When Si on Al's site next to Zr on Al's site in wurtzite AlN (P63mc) (charge 0, spin 1, about C1 symmetry, nucleus: Al with 4 N at 1.84 to 1.91 Å, 3.19 Å from the atom with the most spin) is calculated with r2SCAN on HSE06 geometries (remark: the sign means little, as η is near 1), the quadrupole coupling eQVzz/h of ²⁷Al is 3.22 MHz.

We ran r2SCAN on HSE06 geometries on the Si_Al-Vac_O associate in θ-Al2O3 (C2/m) (charge 0, spin 1/2, on the Al site with 4 O at a mean 1.77 Å and the O site with 3 Al at a mean 1.79 Å, about C1 symmetry, nucleus: Al with 3 O at 1.81 to 1.87 Å and 1 Si at 2.45 Å, 2.99 Å from the atom with the most spin) and found that its quadrupole coupling eQVzz/h of ²⁷Al is -7.23 MHz and its net spin on the atom (in its Voronoi cell) is 0.226 electrons.

We ran HSE06 on the Al_Zr-Vac_O associate in HfZrO4 (Pc) (polar orthorhombic phase, Hf and Zr in alternate (001) planes, charge 0, spin 1/2, on the O site with 2 Hf and 2 Zr at a mean 2.19 Å, about C1 symmetry, nucleus: Al with 6 O at 1.90 to 2.14 Å, part of the defect, 3.8 Å from the atom with the most spin) and found that its quadrupole coupling eQVzz/h of ²⁷Al is -4.21 MHz, its field-gradient asymmetry η is 0.78 and its net spin on the atom (in its Voronoi cell) is 0.002 electrons.